Simulation summary

r2SCAN+rVV10 on rev-vdW-DF2 geometries predicts that an ordered monolayer of the carboxylic acid C11H5F17O2 (R-COOH → RCOO* + H*, R = 1H,1H,2H,2H-perfluorodecyl, H* on a surface anion) on bare m-ZrO2(001) surface (1.86 molecules per square nanometre, with 1 in the computational cell) (remark: this kind of calculation missed its lab check; such changes were mostly too negative; the surface may rebuild to a lower form; includes a rearrangement of the surface) has a change in work function on coating (the step in the vacuum level, with no band bending) of -0.48 eV.